Calculated properties

Compound	Case	Method	Remark	Mean bond length in cation plane 1 from each surface, averaged over both sides [Å]	Mean bond length in cation plane 2 from each surface, averaged over both sides [Å]	Mean bond length in cation plane 3 from each surface, averaged over both sides [Å]
free-standing (211) slab of antipolar orthorhombic (Pbca) HfO₂ with 5 cation layers	planes indexed using lattice constants 10.0, 5.2, 5.0 Å, surface oxygen replaced by NH, 4 on each face of the 89 Å² cell	r²SCAN+rVV10	not checked against measurements	2.130	2.132	2.132